DFT results

compound & method & work of separation [J/m²] & shortest distance across [Å] & interface dipole [eV] \\
\hline
R-3c TeO3(10-11) on R-3m Ba2PCl(10-14) & r²SCAN+rVV10 & 5.53 & 1.57 & 4.10 \\